{"formula": "4H-silicon carbide", "case": "substitutional Al impurity at the C site, C_h site, net magnetic moment 2 μB when the charge is +1 and 1 μB when it is 0", "xc": "HISS", "remark": "the same atoms are lower as another defect; the spin is unsure; such values missed their lab check", "Eem for electron capture at q = +1 (vertical, if radiative) [eV]": 1.66, "vertical optical ionization energy, electron to the conduction band, initial charge state 0 [eV]": 2.51, "vertical transition energy for radiative hole capture, initial charge state 0 [eV]": 1.17, "vertical photoionization energy for hole emission from charge state +1 [eV]": 2.02}
{"formula": "zinc-blende ZnSe", "sg": "No. 216", "case": "missing Zn atom, total magnetic moment 1 μB for q = -1 and 0 μB for q = -2", "xc": "HISS", "remark": "such values missed their lab check", "Eem for electron capture at q = -1 (vertical, if radiative) [eV]": 1.52, "vertical photoionization energy for hole emission from charge state -1 [eV]": 1.34}
{"formula": "alpha-Al2O3", "sg": "R-3c", "case": "N on O's site next to a vacancy of O, net spin 0 μB at charge +3 and 1 μB at charge +2, in a metastable form at charge +2", "xc": "HISS", "remark": "it has rearranged away from the named sites; a lower electronic state was found; such values missed their lab check", "Eem for electron capture at q = +3 (vertical, if radiative) [eV]": 2.62, "vertical photoionization energy for hole emission from charge state +3 [eV]": 6.82}
{"formula": "wurtzite gallium nitride", "case": "substitutional Ca impurity at the Ga site next to a missing Ga atom, total magnetic moment 0 μB for q = 0 and 1 μB for q = -1", "xc": "r²SCAN", "remark": "a lower electronic state was found; such energies were too low in their lab check", "Eem for electron capture at q = 0 (vertical, if radiative) [eV]": 0.33, "vertical optical ionization energy, electron to the conduction band, initial charge state -1 [eV]": 1.96, "vertical transition energy for radiative hole capture, initial charge state -1 [eV]": 0.41, "vertical photoionization energy for hole emission from charge state 0 [eV]": 2.04}